Simulation summary

Formula  Symmetry  Method  Remark  Spin polarization near the Fermi level [%]
Fe2Ni  P-3m1  DFT (PBEsol)  doubtful  -51.05